## bare TiN(100) slab, reaction MoCl5 → MoCl5* (between the inhibitors) at a full inhibitor layer of 1-hexyne (bound by BuCCH → C6H9* + ½ H2; 5.6 per nm²), surface cell area 1.78 nm²
optB88-vdW//r2SCAN+rVV10 results
remark: not checked against measurements; the inhibitors move aside, over an unknown barrier; the top may be a constrained point on the way into the layer
transition-state energy (relative to the separated reactants): -0.10 eV